DFT results

| Crystal | Symmetry | System | Method | Remark | Result |
|---|---|---|---|---|---|
| Mg2Rh | Cmcm | (110) surface, 12.4 Å film | r²SCAN+rVV10 | - | DOS within ~0.2 eV of EF 0.378 states/eV per atom |
| Pd5AgP (palladium silver phosphide) | P4/mmm | - | HSE | - | DOS within ~0.4 eV of EF 0.317 states/eV per atom |
| Nb3TeCl7 | P-3m1 | - | r²SCAN+rVV10 | - | volume 24 Å³ per atom |
| BaAuAl6 | P4/mmm | neutral Ba-on-Al antisite (5-fold site), 32-atom cell | GGA-PBEsol | - | DOS within ~0.4 eV of EF 0.320 states/eV per atom |
| HgVO3 (mercury vanadium oxide) | P-1 | - | rev-vdW-DF2 | - | bulk modulus K 40 GPa |
| Hf2S3Se | Pm | sheet, 1 layer | HSE06+D3 | doubtful | electron band mass 0.40 m0 |
| ordered MoIn0.5Ga0.5O4 | C2 | - | MACE-MPA-0 (machine-learned potential) | - | G_VRH 53.89 GPa; isotropic Young's modulus in the Voigt–Reuss–Hill (VRH) scheme 134.3 GPa; maximum zone-centre phonon frequency ω_max of the modelled cell 797.2 cm⁻¹; VRH Poisson's ratio 0.246; longitudinal acoustic velocity (polycrystalline average) 5.218 km/s; shear sound speed (polycrystalline) 3.029 km/s |
| intermetallic Sc2MnPt9 | P4/mmm | neutral nitrogen interstitial defect (N_i), pure-element reservoirs, 24-atom supercell | r²SCAN | doubtful: it includes the strain energy of another functional's geometry | formation energy E_f 2.6 eV |
| intermetallic Y3IrPd2Al3 | P-62m | (10-10)-oriented surface, 18.1 Å thick | r²SCAN+SOC | - | DOS within ~0.2 eV of EF 0.607 states/eV per atom |
| Zr2IBr5 | Amm2 | neutral Br vacancy (site 2 of 3), 32-atom cell, from the pure elements | r²SCAN+D3(BJ) | - | formation energy E_f 4.2 eV |
| ordered Hf0.5Zr0.5VSe4 | C2/m | 2D slab, 1 layer thick | rVV10 | - | formation energy per atom -0.8 eV atom⁻¹ |
| Y3Fe2B2N3 | I4/mmm | (1 0 0)-oriented surface, 3.4 Å thick | LDA | - | DOS within ~0.2 eV of EF 0.490 states/eV per atom; maximum local spin moment 2.015 μB |
| intermetallic Pt4Ag5 | I4/mmm | zinc dopant on a platinum site (Zn_Pt), 1 of 12 replaced | GGA-PBEsol | - | DOS within ~0.4 eV of EF 0.542 states/eV per atom |
| Y3Au2Ga | P4/mmm | neutral Ga-on-Au antisite, 24-atom cell | r²SCAN | - | DOS within ~0.4 eV of EF 0.563 states/eV per atom |
| intermetallic Sc2CoGa | Fm-3m | (1 1 0)-oriented surface, 6.8 Å thick | GGA-PBEsol | not the ground state | work function Φ 3.8 eV |
| InAl4PAs4 | R3m | - | MVS | - | calculated max. energy gap near EF 1.579 eV; calculated highest occupied to lowest unoccupied eigenvalue gap 1.579 eV |